Task: estimate the r²SCAN+rVV10 result for CaY2S4 (Pnma).
Answer: enthalpy of formation -2.4 eV per atom

Task: estimate the DFT-r2SCAN result for Si-I.
Answer: κL along a at room temperature (BTE, r2SCAN) 159.71 W m-1 K-1, lattice contribution to the thermal conductivity along b at room temperature (Boltzmann transport, r2SCAN meta-GGA) 159.71 W m-1 K-1, r2SCAN BTE lattice thermal conductivity along c at room temperature 159.71 W m-1 K-1, phonon mean-free-path at a normalised accumulated thermal conductivity of 0.5 at room temperature (Peierls–Boltzmann equation, r²SCAN) 445.9 nm, direction-averaged phonon thermal conductivity of the isotopically pure crystal at room temperature from the Boltzmann transport equation with r2SCAN 169.54 W m-1 K-1 and Γ_4ph/Γ_total of heat-carrying phonons at room temperature (r2SCAN, BTE) 7.0 %
Experimentally, it has a thermal conductivity of 1.5 W/(cm K) (diamond) and a thermal conductivity of 150 W/(m K) (bulk).

Q: What does DFT-HSE06 give for SmAsO4 (I41/a)?
A: The enthalpy of formation is -2.5 eV per atom.

Task: estimate the DFT-r2SCAN result for the (10-10) face of Ti₂InC MAX phase.
Answer: surface energy per unit area 1.9 J/m^2

Task: estimate the r²SCAN+U result for SrCu₂(SeO₃)₂Cl₂ (P2₁, #4).
Answer: rigidity modulus 24 GPa and Young's modulus E 62 GPa

Task: estimate the Boltzmann equation in PET-MAD, on a structure that the potential relaxed and DFT didn't result for MgCd₂O₃ (Cmc2₁, #36) (temperature: 300).
Answer: directionally averaged lattice contribution to the thermal conductivity at room temperature (MLFF + BTE) 7.91 W m-1 K-1, MLIP-BTE lattice thermal conductivity κL in the best-conducting direction at room temperature 10.68 W m-1 K-1, phonon thermal conductivity κph in the direction where it is lowest, from the Boltzmann equation with an ML potential at room temperature 5.83 W m-1 K-1, max/min LTC anisotropy at room temperature (MLIP-BTE) 1.83, MLIP-BTE average κ_lat at room temperature with no isotope scattering 8.15 W m-1 K-1 and mean ratio of phonon linewidth to phonon frequency at room temperature from the Boltzmann equation with MLIP force constants 1.39 %

Task: estimate the DFT-r2SCAN result for ordered Hf₀.₂₅Ti₀.₇₅N (Pm-3m, #221).
Answer: absolute ratio of negative- to positive-Grüneisen mode contributions to thermal expansion at room temperature, calculated with r²SCAN 0.00 %, fully quasi-harmonic mean linear thermal expansivity at room temperature computed with r2SCAN 8.7 ppm/K and per-kelvin thermal expansion mismatch stress on a silicon wafer (using the r2SCAN expansivity) 3.42 MPa/K

Task: estimate the r²SCAN, from the optical spectrum result for MgPd2 (Pnma).
Answer: free-carrier plasma frequency ωp 4.68 eV

Task: estimate the r²SCAN+U result for AlMoO₄ (Cmmm, #65).
Answer: mean free path at which the normalized cumulative κph reaches 0.5 at room temperature in r²SCAN+U BTE calculations 32.4 nm, r2SCAN+U BTE 4ph share of heat-carrying phonon scattering at room temperature 4.6 % and r2SCAN+U lattice thermal conductivity at room temperature for a grain size of 50 nm, normalized to the bulk value 54.6 %

Q: What does r²SCAN+rVV10, Reuss's bound at 300 K give for stannite Cu₂ZnSiTe₄?
A: The vdW-corrected r2SCAN Reuss bound on the bulk modulus at room temperature is 57.5 GPa.

Task: estimate the a learned potential, in random cells that it relaxed and DFT didn't result for ordered Mg₀.₅Zn₀.₅Te (P-4m2, #115) (pair: Mg Zn).
Answer: E_ord (MLIP energies, cells relaxed with the MLIP and not DFT) -4 meV per atom

Task: estimate the DFT-r2SCAN result for Cu₂₂Si₇ (Fm-3m, #225).
Answer: magnetic moment 0.0 μ_B/atom

Q: What does r²SCAN+rVV10, quasi-harmonic to first order give for SnSe₃ (P2₁/m, #11)?
A: The (∂P/∂T)_V at room temperature (r2SCAN) is 1.45 MPa/K, the r2SCAN-calculated mean Grüneisen constant at room temperature is 0.98 and the r2SCAN-calculated average linear thermal expansivity at room temperature is 22.5 ppm/K.

Q: What does DFT-r2SCAN give for Cu₃As (Pm-3m, #221)?
A: The rms Fermi velocity is 10.04 10⁵ m/s, the ħω_p,a is 7.54 eV, the b-axis plasma frequency is 7.54 eV and the plasma frequency ωp along c is 7.54 eV.

Q: What does DFT-r2SCAN give for AlSiSe₃ (R-3, #148)?
A: The magnetic moment is 0.0 μ_B/atom.

Task: estimate the r²SCAN+rVV10 result for CaBe2Ge2-type GdIr₂Si₂.
Answer: density 11.96 g/cm³, decomposition energy (negative if stable) 37 meV per atom, cohesion energy 6.94 eV per atom and electronic density of states at the Fermi level N(EF) 0.41 per eV per atom

Task: estimate the DFT-r2SCAN result for Hf2N (Pnnm) (no spin).
Answer: enthalpy of formation -1.4 eV per atom

Task: estimate the HSE06+D3 result for ordered ZnTe₀.₅Se₀.₅ (R3m, #160) (remark: without LO-TO splitting).
Answer: highest optical phonon frequency at Γ 224 cm^-1

Task: estimate the DFT-r2SCAN result for La₃MgN (Pm-3m, #221).
Answer: superconducting gap variation across the Fermi surface (r2SCAN, SOC-corrected where applicable) 37 %, clean-limit London penetration depth 61 nm, ξ0 (clean limit, r2SCAN + any SOC correction) 224 nm, r2SCAN λ⟨ω²⟩ with spin-orbit correction where applied 133 meV² and logarithmic average phonon frequency ω_log in r2SCAN, including any spin-orbit correction 10.1 meV

Task: estimate the DFT-r2SCAN result for TiS2 (P-3m1).
Answer: rigidity modulus 24 GPa and Young's modulus E 57 GPa

Q: What does DFT-HSE06 give for SrCaLaBiO₆ (P2₁, #4)?
A: The calculated electronic band gap is 4.1 eV.

Task: estimate the DFT-HSE06 result for Ag₂HgSiS₄ (I-42m, #121).
Answer: calculated electronic band gap 1.6 eV

Task: estimate the strained cells' levels (r²SCAN, without spin-orbit coupling) result for SrGa₂As₂ (P2/m, #10).
Answer: electron deformation potential 3.7 eV

Task: estimate the DFT-r2SCAN result for LaMn₆Ge₆ (Cmmm, #65).
Answer: maximum local moment m_max 3.54 μ_B, magnetization 0.00 T, absolute DOS spin polarization at EF 0.00 % and energetic preference for ferromagnetism over the lowest-lying alternative ordering -20 meV per magnetic atom

Task: estimate the r²SCANh, of the electrons alone, at long wavelengths result for STAS (Sr₃Al₃TaSi₂O₁₄).
Answer: refractive index anisotropy (Δn) 0.025 and refraction index 1.721

Task: estimate the DFT-HSE06 result for Cu₃ZnV₄O₁₄ (P1, #1) (temperature: 300).
Answer: proportion of heat-carrying phonon scattering due to 4-phonon interactions at room temperature (Peierls-Boltzmann equation, HSE06 hybrid functional) 28.6 % and thermal-conductivity-weighted median phonon mean free path at room temperature from HSE06 BTE calculations 9.7 nm

Task: estimate the Boltzmann equation in PBEsol result for defect chalcopyrite ZnGa₂S₄ (temperature: 300).
Answer: average lattice thermal conductivity at room temperature from the Boltzmann transport equation (PBEsol) 13.12 W m-1 K-1, smallest principal value of the PBEsol BTE lattice thermal conductivity tensor at room temperature 11.87 W m-1 K-1, lattice thermal conductivity anisotropy κ_max/κ_min at room temperature (PBEsol, BTE) 1.31, PBEsol-BTE average phonon linewidth normalized by frequency at room temperature 0.90 % and fraction of lattice thermal conductivity due to wave-like tunneling at room temperature from the Boltzmann transport equation with PBEsol 1.00 %

Q: What does DFT-r2SCAN give for spinel MnSc₂Se₄?
A: The mean atomic volume is 25 Å³ per atom.

Task: estimate the r²SCANh result for monoclinic Ga₂O₃.
Answer: calculated min. direct gap 4.05 eV, calculated band gap with SOC 4.03 eV, density 5.98 g/cm³ and decomposition energy (negative if stable) -338 meV per atom
When it is measured, the smallest direct gap is 4.9 eV (β, ARPES), the band gap is 4.85 eV (β, approximate) and the density is 5.88 g/cm³ (beta).

Q: What does linear response in PBEsol give for Nb2CS MAX phase (P63/mmc)?
A: The EPC constant λ is 0.64.

Task: estimate the DFT-r2SCAN result for the (302) face of SrLu₂O₄ (Pnma, #62).
Answer: surface energy per unit area 1.3 J/m^2

Task: estimate the Boltzmann equation in r²SCAN+U, with Cr's mass set to 27 result for tetragonal spinel CuCr₂O₄ (temperature: 300, grain: 50, mass of: Cr, mass: 27.0) (remark: without scattering by spins).
Answer: κph along b (300 K, Peierls–Boltzmann equation, r²SCAN+U, mass substitution on one element) 6.62 W m-1 K-1, r²SCAN+U Boltzmann transport lattice thermal conductivity κ_lat along c at room temperature with one element assigned a different mass 6.40 W m-1 K-1 and orientation-averaged lattice thermal conductivity κ_lat with boundary scattering in 50 nm grains and a modified mass for one element (r²SCAN+U, BTE, T = 300 K) 4.05 W m-1 K-1